* Mn₄Rh₃Pt (R-3m, #166): r2SCAN meta-GGA atomic volume 14 Å^3/atom